a-InGaZnO₄ model prepared by cooling at 270 K/ps, O atom (bonded to 2 Ga and 1 Zn; 2.99 Å from the defect) at an O vacancy (charge 0; the missing O was bonded to 1 In, 2 Ga and 1 Zn; nearest metals Ga at 1.5 Å, Zn at 1.7 Å, Ga at 2.4 Å, In at 2.5 Å and In at 3.5 Å) by HSE06 on r2SCAN geometries (remark: such values missed their lab check; a learned potential made the glass; the sign means little, as η is near 1) => ¹⁷O NMR quadrupolar coupling parameter C_Q 5.52 MHz